Simulation summary

* B20 rhodium silicide: r2SCAN with spin–orbit coupling (remark: The undoped crystal's own electrons and holes change the coefficient by 10 μV/K or more up to 10²¹ per cm³ at 300 K, up to 10²¹ at 600 K and up to 10²¹ at 900 K, and the second set's often at heavier doping and lower temperature too. Those values hang on the overlap, and on giving electrons and holes the same relaxation time. HSE06 gives these bands no gap) undoped Seebeck coefficient with scattering by density of states (300 K) -35 μV/K, undoped Seebeck coefficient with scattering by density of states (600 K) -64 μV/K, undoped Seebeck coefficient with scattering by density of states (900 K) -63 μV/K
* thorium nitride bromide (ThNBr) (#129): DFT-HSE06 electronic permittivity 5.61, refractive index 2.37, birefringence 0.160, reflectance below the gap 0.165, electronic polarisability 9.19 Å³ per formula unit
* CuNbO3 (P21/c): r2SCAN with spin–orbit coupling (remark: The undoped crystal's own electrons and holes change the coefficient by 10 μV/K or more up to 10¹⁸ per cm³ at 600 K and up to 10²⁰ at 900 K, and the second set's often at heavier doping and lower temperature too. Those values, of which some even have their sign reversed, hang on the gap, and on giving electrons and holes the same relaxation time. r2SCAN usually makes a gap too narrow. HSE06 gives these bands a gap of 1.80 eV) undoped conductivity over relaxation time (600 K) 0.0056 ×10¹⁸ per Ω m s, undoped conductivity over relaxation time (900 K) 0.15 ×10¹⁸ per Ω m s
* Th₂PbRb₂Te₆ (#12): r2SCAN+rVV10 rms displacement at 298 K (Rb, a) 0.169 Å, rms displacement at 298 K (Rb, b) 0.176 Å, rms displacement at 298 K (Rb, c) 0.142 Å, rms displacement at 298 K (Pb, a) 0.140 Å, rms displacement at 298 K (Pb, b) 0.134 Å, rms displacement at 298 K (Pb, c) 0.163 Å
* SnNS (#14), p-type conduction: r2SCAN with spin–orbit coupling Seebeck coefficient at 900 K (doping 1e+18 per cm³) 678 μV/K, Seebeck coefficient at 900 K (doping 1e+19 per cm³) 480 μV/K, Seebeck coefficient at 900 K (doping 1e+20 per cm³) 285 μV/K, Seebeck coefficient at 900 K (doping 1e+21 per cm³) 117 μV/K
* boron thiophosphate (BPS₄) (#23), electrons in the conduction band: HSE06 with spin–orbit coupling Seebeck coefficient at 300 K (doping 1e+18 per cm³) -560 μV/K, Seebeck coefficient at 300 K (doping 1e+19 per cm³) -363 μV/K, Seebeck coefficient at 300 K (doping 1e+20 per cm³) -174 μV/K, Seebeck coefficient at 300 K (doping 1e+21 per cm³) -44 μV/K
* wadeite-type TiRb₂Si₃O₉, electrons in the conduction band: r2SCAN with spin–orbit coupling (remark: The electrons are so heavy that they may hop rather than move in bands, which the calculation assumes) Seebeck coefficient at 600 K (doping 1e+18 per cm³) -848 μV/K, Seebeck coefficient at 600 K (doping 1e+19 per cm³) -650 μV/K, Seebeck coefficient at 600 K (doping 1e+20 per cm³) -451 μV/K, Seebeck coefficient at 600 K (doping 1e+21 per cm³) -250 μV/K
* ordered Mg₀.₂₅Hg₀.₇₅Te (#31): r2SCAN+rVV10 and r2SCAN largest shear thickness coupling k2 0.4 %, largest clamped film e31f 0.15 C/m², largest harvesting figure 0.15 GPa
* BaGe4O9 (P321), at 300 K: DFT-r2SCAN frequency below which heat is carried in 100 nm grains (50%) 77 cm-1, frequency below which heat is carried in 100 nm grains (90%) 299 cm-1
* Sc₂CaTe₄ (#10): r2SCAN+rVV10 and r2SCAN mean longitudinal polar phonon 28 meV
* Mg2HgZnS4 (I-42m): DFT-r2SCAN electronic permittivity 5.08, ionic permittivity 4.18, refractive index 2.25, birefringence 0.078, reflectance below the gap 0.149, electronic polarisability 24.9 Å³ per formula unit
* In₂AgAsTe₂ (#119), electrons in the conduction band: r2SCAN with spin–orbit coupling (remark: The undoped crystal's own electrons and holes change the coefficient by 10 μV/K or more up to 10¹⁸ per cm³ at 600 K and up to 10¹⁹ at 900 K, and the second set's often at heavier doping and lower temperature too. Those values hang on the gap, and on giving electrons and holes the same relaxation time. r2SCAN usually makes a gap too narrow. HSE06 gives these bands a gap of 0.34 eV) Seebeck coefficient at 600 K (doping 1e+18 per cm³) -89 μV/K, Seebeck coefficient at 600 K (doping 1e+19 per cm³) -84 μV/K
* tin(II) phosphite (SnHPO₃) (#9): r2SCAN+rVV10 mean phonon frequency (Sn) 119 cm-1, mean phonon frequency (H) 1434 cm-1, mean phonon frequency (P) 580 cm-1, mean phonon frequency (O) 475 cm-1
* pseudobrookite ferric titanate: r2SCAN+U and HSE06 strongest infrared line 464 cm-1, strongest infrared line's intensity 3039 km/mol, total infrared intensity 10801 km/mol, highest polar longitudinal frequency 848 cm-1
* Cd₂MgO₃ (#36), electrons in the conduction band: HSE06 with spin–orbit coupling highest power factor over relaxation time (300 K) 2.1 ×10¹⁰ W/(m K² s), highest power factor over relaxation time (600 K) 5.9 ×10¹⁰ W/(m K² s), highest power factor over relaxation time (900 K) 11 ×10¹⁰ W/(m K² s)
* rock-salt zinc oxide (#225): DFT-r2SCAN energy above hull 103 meV/atom, cohesive energy 3.69 eV/atom, density 6.96 g/cm³; vs experiment: density 6.91 g/cm³ (rock salt); ZnO (P63mc): cohesive energy 728.18 kJ/mol (atomisation enthalpy at 298 K)
* gallium niobate (GaNbO₄) (#30): DFT-r2SCAN vibrational free energy (50 K) 72 meV/atom, vibrational free energy (100 K) 71 meV/atom, vibrational free energy (200 K) 63 meV/atom, vibrational free energy (298 K) 49 meV/atom, vibrational free energy (600 K) -30 meV/atom, vibrational free energy (1000 K) -189 meV/atom
* usovite (Al₂MgCaBa₂F₁₄): DFT-r2SCAN rms displacement at 298 K (F, a) 0.105 Å, rms displacement at 298 K (F, b) 0.105 Å, rms displacement at 298 K (F, c) 0.106 Å
* NiSi₃P₄ (#121), electrons in the conduction band: r2SCAN with spin–orbit coupling (remark: The undoped crystal's own electrons and holes change the coefficient by 10 μV/K or more up to 10¹⁹ per cm³ at 600 K and up to 10²⁰ at 900 K, and the second set's often at heavier doping and lower temperature too. Those values hang on the gap, and on giving electrons and holes the same relaxation time. r2SCAN usually makes a gap too narrow. HSE06 gives these bands a gap of 0.90 eV) Seebeck coefficient at 600 K (doping 1e+18 per cm³) -114 μV/K, Seebeck coefficient at 600 K (doping 1e+19 per cm³) -401 μV/K, Seebeck coefficient at 600 K (doping 1e+20 per cm³) -244 μV/K, Seebeck coefficient at 600 K (doping 1e+21 per cm³) -99 μV/K
* barium aluminosilicate (BaAl₂Si₂O₈) (#147): DFT-r2SCAN static dielectric constant 7.3; vs experiment: BaAl2Si2O8 (phase not stated): static permittivity 6.36 (ceramic, microwave frequency)
* beta-silver tetraiodomercurate, electrons in the conduction band: HSE06 with spin–orbit coupling Seebeck coefficient at 300 K (doping 1e+18 per cm³) -322 μV/K, Seebeck coefficient at 300 K (doping 1e+19 per cm³) -143 μV/K, Seebeck coefficient at 300 K (doping 1e+20 per cm³) -41 μV/K
* B1 calcium telluride, at 600 K: r2SCAN+rVV10 frequency below which heat is carried in 100 nm grains (50%) 67 cm-1, frequency below which heat is carried in 100 nm grains (90%) 99 cm-1
* Ge₃AsP₂ (#12), p-type conduction: HSE06 with spin–orbit coupling Seebeck coefficient at 900 K (doping 1e+18 per cm³) 560 μV/K, Seebeck coefficient at 900 K (doping 1e+19 per cm³) 390 μV/K, Seebeck coefficient at 900 K (doping 1e+20 per cm³) 198 μV/K, Seebeck coefficient at 900 K (doping 1e+21 per cm³) 51 μV/K
* SnP₂Se₆ (#146): r2SCAN+rVV10 and r2SCAN largest longitudinal e 0.10 C/m², largest longitudinal d 2.0 pC/N, largest shear d 14.2 pC/N, size of hydrostatic d 0.7 pC/N, largest longitudinal g 18.7 mV m/N, largest thickness coupling k2 0.1 %